Compound; Symmetry; Method; Remark; Result
C28H20Cl2F10P2Pt; P-1, triclinic; r2SCAN+rVV10; -; "E_hull 263 meV atom⁻¹; cohesive energy per atom 4.97 eV/atom; crystallographic density Dx 2.13 g/cm³; formation enthalpy with spin-orbit coupling -0.407 eV/atom"
MnSiF6; P21/c; r2SCAN+U; -; "principal component of the electric field gradient at the manganese site -0.32 ×10²¹ V/m²; Mn quadrupolar asymmetry parameter ηQ 0.41; magnitude of the Mn quadrupole coupling constant 2.51 MHz; highest ν_NQR(Mn) 0.731 MHz; principal component of the electric field gradient at the silicon site -0.057 ×10²¹ V/m²; Si quadrupolar asymmetry parameter ηQ 0.27"
Mn3SnO6; Pc, monoclinic; r2SCAN+U; -; formation energy -1.95 eV/atom
La2Zn2Ge; C2/m; r2SCAN meta-GGA; -; "R(450 nm) 55 %; R(550 nm) 60 %; R(633 nm) 58 %; R(650 nm) 57 %"
CuInV4S8; I-4m2, tetragonal; r2SCAN meta-GGA; -; "⟨V_Bader⟩(Cu) 13.8 Å3; ⟨V_Bader⟩(In) 18.1 Å3; ⟨V_Bader⟩(V) 9.8 Å3; ⟨V_Bader⟩(S) 23.3 Å3"
VMn2Zn; P4/mmm; r2SCAN meta-GGA; -; "reflectance dip wavelength 600 nm; dip reflectance 47 %"
Cs3InO3; P2_1/c, monoclinic; r2SCAN+rVV10; -; energy separation ΔE to the next valence band 0.00 eV
Y4CuSe2S; P2/m, monoclinic; r2SCAN meta-GGA; -; "minimum Y–Cu interatomic distance 2.77 angstrom; minimum Y–S interatomic distance 2.79 angstrom; minimum Y–Se interatomic distance 2.90 angstrom"
AgCuSbO4; Imma, orthorhombic; r2SCAN+U; -; net magnetic moment μ 0.14 μ_B/atom
Sr4SbBr5; Immm, orthorhombic; r2SCAN+rVV10; -; "effective hole mass parallel to a 0.29 mₑ; hole effective mass along the b axis 3.3 mₑ; effective mass of holes in the c direction 14 mₑ"
Ca3NCl3; P2_1/m, monoclinic; r2SCAN shifted to the HSE06 gap; -; "n (λ = 589 nm, E nearly ⊥ bc) 1.91; refractive index at 589 nm at 6° to the c axis 1.92; nb(589 nm) 1.93"
BaP4O11; P2_1/c, monoclinic; r2SCAN meta-GGA; -; "minimum P–O interatomic distance 1.46 angstrom; minimum Ba–O interatomic distance 2.61 angstrom"
V2RhPd; P4/mmm; r2SCAN meta-GGA; With all its spins parallel, the crystal lies 33 meV per spin above this order in r2SCAN, which is far less than in the model. So its spins don't follow the model, and none of these values can be relied on; site-averaged V spin moment (incl. induced contributions) 0.99 Bohr magnetons
Ba2Au6GeSb; C2/m, monoclinic; r2SCAN meta-GGA; -; "real part of the dielectric constant at a wavelength of 633 nm -6.8; imaginary permittivity ε″ at 633 nm 12"
BaCu2S3; Immm, orthorhombic; r2SCAN meta-GGA; -; "interband part of Im ε(ω) at a photon energy of 3 eV 1.8; interband part of Im ε(ω) at a photon energy of 5 eV 7.0"
Ca3BN3; P4/mmm, tetragonal; r2SCAN meta-GGA; -; r2SCAN band gap before spin-orbit correction 0.88 eV
MgPd5Ga2; I4/mmm, tetragonal; r2SCAN meta-GGA; -; "principal component of the electric field gradient at the magnesium site -1.03 ×10²¹ V/m²; Mg quadrupolar asymmetry parameter ηQ 0.00; magnitude of the Mg quadrupole coupling constant 4.95 MHz; highest ν_NQR(Mg) 1.48 MHz; principal component of the electric field gradient at the gallium site -0.14 ×10²¹ V/m²; Ga quadrupolar asymmetry parameter ηQ 0.28"
TiSnS2; P3m1, trigonal; r2SCAN+rVV10; -; "mean Bader charge on titanium atoms 1.76 e; mean Bader charge on tin atoms 0.43 e; mean Bader charge on sulfur atoms -1.09 e"
double perovskite Ca2InNbO6; -; r2SCAN meta-GGA; -; "electron density-of-states effective mass 1.0 mₑ; 300 K effective density of conduction-band states NC 2.6e+19 per cm³; energy difference between the first and second conduction bands 0.00 eV; mh 4.6 mₑ; valence band DOS mass 12 mₑ; effective density of states for holes at T = 300 K 1e+21 per cm³"
TiVS3; R-3, rhombohedral; r2SCAN meta-GGA; -; "magnitude of the V quadrupole coupling constant 0.649 MHz; highest ν_NQR(V) 0.139 MHz; principal component of the electric field gradient at the sulfur site -3.14 ×10²¹ V/m²; S quadrupolar asymmetry parameter ηQ 0.21; magnitude of the S quadrupole coupling constant 5.27 MHz; highest ν_NQR(S) 2.65 MHz"
BaAuSbSe3; P2_1/m, monoclinic; r2SCAN+rVV10 shifted to the HSE06 gap; -; "long-wavelength refractive index 3.25; ion-clamped dielectric constant 10.6; index of refraction at 589 nm 3.85; Δn (long-wavelength limit) 0.194; optical birefringence at 589 nm 0.177; direct absorption onset at α = 1 μm⁻¹ 1.14 eV"
CaPd2Ga; P6_3/mmc, hexagonal; r2SCAN meta-GGA; -; "hyperbolic bandwidth 0.00 eV; absorptive part ε2 of the interband dielectric function averaged from 800 to 2500 nm 21"
WNi8; I4/mmm, tetragonal; r2SCAN meta-GGA; -; "saturation magnetisation μ_0M_s 0.19 T; Fermi-level spin polarization -54 %"
LaAgSnTe3; P2_1/m, monoclinic; r2SCAN+rVV10; -; "shear modulus of elasticity 21.4 GPa; Young modulus 54.4 GPa; negative ratio of transverse to axial strain 0.27; crystallographic density Dx 6.58 g/cm³; bulk modulus B 37.3 GPa; universal anisotropy index A^U 1.2"
La2MgZnS5; Cmc2_1, orthorhombic; r2SCAN meta-GGA; -; "hole effective mass along the b axis 0.62 mₑ; effective mass of holes in the c direction 1.2 mₑ; effective hole mass parallel to a 1.5 mₑ"
Rb2Hg2PdBr8; C2/m; r2SCAN+rVV10; -; electron effective mass 1.70 mₑ
SrLaRh2Al4; Amm2; r2SCAN meta-GGA; metallic, and in good metals electrons carry most of the heat; "bulk/shear modulus ratio 1.86; longitudinal sound velocity 4.77 km s⁻¹; transverse sound velocity 2.67 km s⁻¹; mean acoustic wave velocity 2.97 km s⁻¹; Debye temperature θD 320 K; minimum phonon thermal conductivity 0.73 W/(m K)"
Sc3Ir; Immm, orthorhombic; r2SCAN meta-GGA; -; "density of states at the Fermi energy including spin-orbit interaction 0.84 per eV per atom; cohesive energy Ec including the spin-orbit interaction 5.20 eV/atom"
Li3PrPm2Se6; C2/m; HSE06 hybrid DFT; 4f levels left out; calculated direct band gap 2.68 eV
C8H8CuN10O4; P2_1/c, monoclinic; r2SCAN+rVV10; -; "⟨V_Bader⟩(Cu) 10.0 Å3; ⟨V_Bader⟩(C) 8.8 Å3; ⟨V_Bader⟩(O) 15.7 Å3; ⟨V_Bader⟩(N) 13.0 Å3; ⟨V_Bader⟩(H) 4.8 Å3"
W2Al3Ge; P1, triclinic; r2SCAN meta-GGA; -; "mean Bader charge on tungsten atoms -1.89 e; mean Bader charge on aluminum atoms 1.55 e; mean Bader charge on germanium atoms -0.85 e"
NbGaGe; Cmcm, orthorhombic; r2SCAN meta-GGA; -; "real part of the dielectric constant at a wavelength of 633 nm 17; imaginary permittivity ε″ at 633 nm 22"